Computed values

| Formula | Case | Theory | Remark | Harmonic normal-mode frequency [cm⁻¹] | ν̃_harm with H replaced by ²H [cm⁻¹] |
|---|---|---|---|---|---|
| H/Si(110) (H-capped everywhere but the reacting site) | band of the wag of SiH2 bonded to Ge and Si (one mode per cell) at the reacting site after the step Si2H6(g) → Si2H5* + H* (at two bonded surface atoms (bare Ge and bare Ge)), slab model with a cell area of 1.3 nm² | r2SCAN+rVV10 | the product may have lower forms | 723 | 548 |